Calculations on gaseous SnCl2 in the saturated vapor over solid SnCl2 (chain structure, space group Pnma, 4 formula units per primitive cell) with rev-vdW-DF2 (remark: this method missed its lab check on differences between like compounds; melting and decomposition are ignored; the crystal's vibrations may need more k-points; this functional's sublimation energies depend on the pseudopotentials) yield a gas-phase mole fraction at the 1 Torr saturation temperature of 0.95.

Calculations on Heusler Ni<sub>2</sub>ZrIn [Fm-3m, cubic] (cell and coordinates from the r²SCAN meta-GGA) with LAK yield a ρλ at constant λ of 10.8 ×10⁻¹⁶ Ω m².

With ωB97M-V/SMD//B3LYP-D4 with 12 explicit outer waters, we obtain for aqueous-phase [Ti(C<sub>6</sub>H<sub>5</sub>O<sub>7</sub>)(OH)(H<sub>2</sub>O)<sub>2</sub>] (octahedral, singlet, ligand bound by 1 alcohol O and 2 carboxyl O, protonated at carboxyl O; ligand, in any protonation state: citrate) an intrinsic atomic orbital charge summed over the explicit outer waters of 0.19 e.

Calculations on SiI<sub>3</sub>N(C(CH<sub>3</sub>)(NCH(CH<sub>3</sub>)<sub>2</sub>))(CH(CH<sub>3</sub>)<sub>2</sub>)* → iPr-amd* + SiI<sub>3</sub>* on the Co/Si-terminated CoSi(100) surface (iPr-amd: N,N'-diisopropylacetamidinate) with r2SCAN+rVV10//rev-vdW-DF2 (remark: the same calculation in rev-vdW-DF2 missed its lab check; an adsorbate has partly split; a lower, chelated state may have been missed; only an estimate, as no saddle converged; the slab's lower magnetic state isn't used) yield an E<sub>a</sub> from the adsorbed reactant of 2.12 eV.

Calculations on the Σ3 (112)[1-10] symmetric tilt grain boundary (coherent twin) in bcc Mo with r2SCAN meta-GGA (remark: this method missed its lab check) yield an E<sub>GB</sub> of 0.627 J m-2 and an area-normalized excess volume of 0.07 angstrom.

With optB88-vdW//rev-vdW-DF2, we obtain for WBr₂ adsorbed on Si-terminated t-WSi₂(112) (remark: the same calculation in rev-vdW-DF2 missed its lab check) a formation energy E<sub>f</sub> with respect to solid tungsten and gaseous HBr and H<sub>2</sub> of -2.55 eV.

With a collision-limit estimate on ωB97M-V//PBE0-D3(BJ), we obtain for the gas-phase reaction Ni(vtms)(CO)3 → Ni(CO)3 + SiMe3(vinyl) (vtms: vinyltrimethylsilane) (remark: not checked against measurements; unsure, as CCSD(T) disagrees; at the collision or kT/h limit) a log10 of an upper bound on the high-pressure rate constant in s⁻¹ at 400 °C of 13.1.

Calculations on Pd on S's site in free-standing monolayer PdS2 (pentagonal) with HSE06 hybrid DFT (remark: such values missed their lab check) yield a (0/-1) CTL above the VBM of 2.21 eV, a (0/-1) CTL below the CBM of -0.02 eV and a vacuum-referenced (0/-1) charge transition level of -3.99 eV.

With r2SCAN+rVV10, we obtain for monoclinic (P21/c) HfO2 with Ca on 6.25% of the cation sites and Mo on 6.25% of the cation sites (stress-free, one quasi-random Hf28Ca2Mo2O64 cell) (remark: not checked against measurements) a minimum pseudocubic lattice parameter of 5.094 angstrom, a b<sub>pc</sub> (a<sub>pc</sub> ≤ b<sub>pc</sub> ≤ c<sub>pc</sub>) of 5.195 angstrom and a largest pseudocubic lattice parameter of 5.254 angstrom.

Calculations on an O atom (bonded to Mo) of intact adsorbed MoO2Cl2 on adsorbate-free Cu(111) (at a coverage of 1.14/nm²) with r2SCAN on r2SCAN+rVV10 geometries (remark: partly dissociated, with a bond stretched by over 18%; at best metastable, as a reacted form is lower) yield a ground-state QTAIM charge of O of -0.78 e, a QTAIM charge of O in the presence of the core hole, including the hole's charge of -0.58 e and a Bader electrons gained by the adsorbate upon core-hole creation (overestimates the charge transfer) of 0.92.

With r2SCAN meta-GGA, we obtain for the O-site N dopant in amorphous InGaZnO (In/Ga/Zn = 1/4/1) (O site with O–Ga bonds of 1.85, 1.91 and 2.01 Å before defect formation, ε<sub>F</sub> at the CBM, μ = ½E(N<sub>2</sub>) and ½E(O<sub>2</sub>)) (remark: a learned potential made the glass; not checked against measurements, and a related check on crystals missed; a single hole may be bound too weakly; one site in one model) an E<sub>f</sub> (q = 0) of 4.32 eV.

Calculations on the reaction C2H5* → H* + C2H4(g) (β-hydride elimination; the group's β H atom goes to a surface Si atom that is two bonds from its site) at the two atoms of one dimer (Si-C2H5 and Si-H) on clean Si(001)-(2×1) apart from the reaction site (2.36 nm² slab cell) with r2SCAN+rVV10 (remark: not checked against measurements; a state with two lone dangling bonds may have a lower, spin-polarized form) yield an E<sub>rxn</sub> to fully separated products of 1.88 eV, an E<sub>rxn</sub>, adsorbed final state, no desorption of 1.32 eV and a desorption energy of the volatile product of 0.56 eV.